First-principles data

r2SCAN run on Sc1 Si2 Zr1 (Amm2) finished: states at the Fermi level = 0.38 per eV per atom
r²SCAN+U run on Cr1 Cu1 O6 Ta1 (P42nm) finished: site moments (Cu) = 0.99 μB, site moments (Cr) = -1.66 μB